Computed values

Crystal	Symmetry	Functional	Theoretical band gap [eV]
BaCuScTe$_{2}$S	Cmcm	HSE06+D3	0.89